First-principles data

| crystal | system | method | remark | harmonic wavenumber [cm⁻¹] |
|---|---|---|---|---|
| (101)-oriented alpha-cristobalite SiO$_2$ with 4.9 Q3 Si-OH surface sites per nm² | band of the bend of OH bonded to Si (mixed with the Si-O stretch of OH bonded to Si; motion of the slab's own bonds; the 3rd highest in wavenumber of 3 such; one mode per cell) at the reacting site after the step Hf-O-H* + ZnEt2 → Hf-O-ZnEt* + C2H6 (earlier: HfCl4 binds at O-H and loses Cl as HCl, then H2O replaces the grafted group's Cl with OH, releasing HCl (three times)), cell area 1.6 nm² | r²SCAN+rVV10 | such values missed their lab check in r2SCAN+rVV10; the product may have lower forms | 877 |